Zr3PdAu5Al3 (Imm2) was studied in PBEsol, where its average volume per atom equals 17.5 Å^3/atom.
Within SevenNet-l3i5 (machine-learned potential), intermetallic VFeCoGa (F-43m, no. 216) (remark: without LO-TO splitting) is found to have a highest-frequency Γ mode without LO–TO splitting of 222 cm^-1.
Sc3CoAu2 (P4/mmm) was studied in PBEsol, where its calculated density equals 9.311 g/cm^3, its ⟨dNN⟩ equals 2.805 Å, its cell parameter a equals 3.208 Å, its cell length c equals 10.19 Å and its mean distance between the gold site and the 14 closest atoms equals 3.064 Å.
GePd5RuSi2 (Amm2, no. 38) was studied in HSE06, where its computed Eg equals 0.00 eV.
Within PBE0-1/3, Pb3S2Se (Immm) is found to have a computed Eg of 1.47 eV.
Ba2ZrNbO6 (Fm-3m) was studied in BEEF-vdW, where its DOS within ~0.2 eV of EF equals 0.237 states/eV per atom.
ordered Ga0.5Al0.5N (R3m, no. 160) (under uniaxial strain of +1% in the [11-20] direction) was studied in DD-r2SCANH, where its computed smallest valence-to-conduction band gap at the same k-point equals 4.544 eV.
ZrAuGa (F-43m) was studied in LDA, where its electron band mass equals 0.37 m_0.
Within HISS, intermetallic Co4NiPtGa6 (I4/mmm, no. 139) (at a pressure of 5 GPa) is found to have a DOS within ~0.4 eV of EF of 0.174 states/eV per atom.
Within HSE06, intermetallic Sc3Zn2Al (P-3m1, no. 164) is found to have a ΔHf of -0.44 eV per atom.
CdOSeSr (P6_3mc, no. 186) was studied in MACE-MPA-0 (machine-learned potential) (remark: without LO-TO splitting), where its highest-frequency Γ mode without LO–TO splitting equals 495 cm^-1.
Within HISS+SOC, intermetallic YHfAl6 (P-6m2, no. 187) is found to have a DOS within ~0.2 eV of EF of 0.206 states/eV per atom.
Within OFR2, Ti3Bi2 (R-3m) is found to have a ΔHf of -0.22 eV per atom.
Ba2TiSnO6 (Fm-3m) was studied in r2SCAN, where its calculated density equals 6.655 g/cm^3, its ⟨dNN⟩ equals 2.171 Å, its cell parameter a equals 8.124 Å and its mean distance between the titanium site and the 6 closest atoms equals 1.983 Å.
Within r2SCAN, AsCo2SbTe2 (P2_1, no. 4) (remark: without LO-TO splitting) is found to have a highest-frequency Γ mode without LO–TO splitting of 273 cm^-1.
intermetallic MnTlSn (I4mm, no. 107) was studied in LDA, where its average volume per atom equals 21.1 Å^3/atom.